compound, system, theory, remark, "Ir 4f7/2 core-level binding energy (CLBE, Fermi-level reference, aligned to one measured peak) [eV]", EB(Ir 4f7/2) − EB(substrate Ir 4f7/2) [eV]
bare Ir(111), "surface Ir atom (bonded to 9 Ir, and to F of the adsorbate; level with the adsorbate-free surface's top heavy atom; one of 2 alike) beside intact adsorbed TiF4, coverage 0.98 per nm²", PBEsol ΔSCF on r2SCAN+rVV10 geometries, "its lab check passed, but had no case like this", 60.69, -0.12